First-principles data

* Ag3Al (Imm2): DFT (r2SCAN) plasma frequency 7.43 eV, rms Fermi velocity 11.8 ×10⁵ m/s, resistivity times mean free path 10.9 ×10⁻¹⁶ Ω m², lowest plasma frequency 7.15 eV, highest plasma frequency 7.79 eV, resistivity times mean free path along best axis 9.61 ×10⁻¹⁶ Ω m²
* NiMn2O6 (P-31m): r²SCAN+U site moments (Ni) -1.76 μB, site moments (Mn) 2.52 μB, site moments (O) -0.32 μB
* MnBPO4(OH)2 (P3121): r²SCAN+U energy above hull 0.0 meV/atom, density 3.03 g/cm³
* MnGa2Se4 (I-4): DFT (r2SCAN) elastic constant (C16) 1.7 GPa